Simulation summary

- an O vacancy holding one H in amorphous Ga-Zn oxide (Ga:Zn = 5:1), mean over 4 sites with 2 Ga + 1 Zn around the site: DFT-HSE06 (remark: a learned potential made the glass; not checked against measurements) reaction energy of H2 gas with the vacancy to fill it, per H atom, charge 0 empty and +1 filled, Fermi level at the conduction band edge (CBM), negative if favorable 0.56 eV, reaction energy of H2 gas with the vacancy to fill it, per H atom, charge +2 empty and +1 filled, Fermi level at the conduction band edge (CBM), negative if favorable -1.04 eV